{"compound": "Ru(0001) surface covered by disordered RuO2 with 3.8 OH/nm² (Ru native-oxide model)", "system": "HfCl4 adsorbed on a full inhibitor layer of butanethiol (bound by BuSH + OH* → C4H9S* + H2O; 3.8 per nm²), supercell area of 1.57 nm²", "method": "optB88-vdW//r²SCAN+rVV10", "remark": "not checked against measurements; includes a rearrangement of the surface; its electronic state is in doubt; one patch of a glass that a learned potential made", "molecular adsorption energy, E(surface + molecule) − E(surface) − E(molecule) [eV]": -1.30}
{"compound": "amorphous Al2O3 film surface with an areal OH density of 7.2/nm²", "system": "reaction C4H10O3P* + H2O → BuPO3H2 + OH* at a full inhibitor layer of butylphosphonic acid (bound by BuPO3H2 + OH* → PC4H10O3* + H2O; 5.4 per nm²), surface cell area 1.11 nm², p = 10 Pa", "method": "transition-state theory on rev-vdW-DF2//r²SCAN+rVV10", "remark": "r2SCAN+rVV10 missed its lab check on layers' densities and losses; an upper limit; one patch of a glass that a learned potential made; other bonds change too; the loss may only thin the layer; the reference surface relaxed to a lower form; the slab has a lower form", "log10 of the net rate per site in s⁻¹ at 150 °C, ignoring competing reactions": -7.2, "log10 of the net rate per site in s⁻¹ at 250 °C, ignoring competing reactions": -5.5, "log10 of the net rate per site in s⁻¹ at 350 °C, ignoring competing reactions": -4.6, "log10 of the net rate per site in s⁻¹ at 450 °C, ignoring competing reactions": -4.0}